Compound & System & Theory & Result \\
\hline
[Nb(O$_{2}$)$_{2}$(OH)(H$_{2}$O)$_{3}$] species in an aqueous medium & distorted dodecahedral, singlet, ligand bound by 4 O; ligand, in any protonation state: peroxide & ωB97M-V/SMD//B3LYP-D4 with no outer waters & lowest Wiberg bond order from Nb to the ligand's O 0.69; highest Wiberg bond order from Nb to the ligand's O 0.76; Wiberg bond order from Nb to hydroxide 0.79; lowest Wiberg bond order from Nb to water 0.27; highest Wiberg bond order from Nb to water 0.31 \\
aqueous species Nb(O$_{2}$)$_{3}$(H$_{2}$O)⁻ & roughly capped octahedral, singlet, ligand bound by 6 O; ligand, in any protonation state: peroxide & ωB97M-V/SMD//B3LYP-D4 with no outer waters & lowest Wiberg bond order from Nb to the ligand's O 0.65; highest Wiberg bond order from Nb to the ligand's O 0.79; Wiberg bond order from Nb to water 0.30 \\